First-principles data

compound, system, method, remark, ΔG of the reactant complex vs. separated reactants (25 °C) [kJ mol⁻¹], "product-complex free energy at 25 °C, referenced to the free reactants [kJ mol⁻¹]"
"aqueous oxidation of the Si-H bond of Si-H at a corner of a ten-atom cage cut from silicon and capped with H, as on a (111) face (a cluster model of silicon) by H2SO5", "+3 explicit H2O, [preassociated etchant] = 1 M, one-step oxidation", ωB97M-V/C-PCM//B3LYP-D4, this method missed its lab check, 32.4, -392.0